Zr₃Fe₂Ir(1 1 0) surface [P4/mmm, tetragonal], 6.8-Å-thick slab by HISS (remark: doubtful: it includes the strain energy of another functional's geometry) → surface formation energy 1.39 J/m^2
Co₂PtNi₄(1 0 0) surface [Imm2, orthorhombic], 6.3-Å-thick slab by EAM (force field) → surface formation energy 2.33 J/m^2
CoAu₃Cu₂Sn₆(1 0 0) surface [C2/m, monoclinic], 19.4-Å-thick slab by r2SCAN → surface formation energy 0.90 J/m^2
HfGeO₄(1 0 0) surface [P4̄2₁m, tetragonal], 6.9-Å-thick slab by PBEsol → surface formation energy 1.14 J/m^2
AgCu6 [Immm], (010) surface, 7.0 Å film by vdW-DF-cx (remark: doubtful: it includes the strain energy of another functional's geometry) → surface formation energy 2.05 J/m^2
Hf₅Fe₄Ga(1 1 0) surface [P4/mmm, tetragonal], 8.8-Å-thick slab by r2SCAN (remark: doubtful) → surface formation energy 2.01 J/m^2
BaTeO₄(0 0 1) surface [P2₁/c, monoclinic], 6.8-Å-thick slab by r2SCAN → surface formation energy 0.49 J/m^2
Ta5Mn4Rh [P4/mmm], (101) surface, 11.8 Å film by vdW-DF-cx (remark: doubtful: it includes the strain energy of another functional's geometry) → surface formation energy 3.62 J/m^2
paramontroseite VO2 [Pnma], (100) surface, 4.6 Å film by WC (remark: doubtful: it includes the strain energy of another functional's geometry) → surface formation energy 0.64 J/m^2
AcTlSe₂(112̄0) surface [R3̄m, rhombohedral], 11.3-Å-thick slab by r2SCAN → surface formation energy 0.63 J/m^2
Sc₃ZnN(101̄0) surface [R3̄c, rhombohedral], 5.3-Å-thick slab by PET-OMAD-S+D3(BJ) (machine-learned potential) → surface formation energy 2.18 J/m^2
CaZnSbH(112̄0) surface [R3̄m, rhombohedral], 6.5-Å-thick slab by MACE-MPA-0 (machine-learned potential) → surface formation energy 0.50 J/m^2